Calculated properties

We ran r²SCAN on NiIrSe₆ in P1̄, No. 2 and found that its effective mass m_n* for electrons 8° away from the a axis is 1.5 m₀, its effective electron mass at 19° to the ab-plane normal is 1.8 m₀ and its electron effective mass at 18° from the b axis is 4.6 m₀.
We ran r²SCAN on U(BH₄)₃ in Fm3̄c, No. 226 and found that its Bader volume averaged over U sites is 19.6 Å³, its Bader volume averaged over B sites is 3.5 Å³ and its Bader volume averaged over H sites is 9.8 Å³.